When β′-TiNi2Al (+1.6% biaxial strain in (001), no Poisson relaxation) is calculated with LAK, the theoretical band gap Eg is 0.00 eV. Measurements on unstrained TiNi2Al (Heusler, Fm-3m) find a band gap of 0 eV (a metal, no gap).

When plutonium (Pu) [Fm-3m] is calculated with HSE06 (remark: not the ground state), the theoretical band gap Eg is 0.00 eV. Measurements on Pu (γ, orthorhombic, Fddd) find a band gap of 0 eV (metallic, no gap).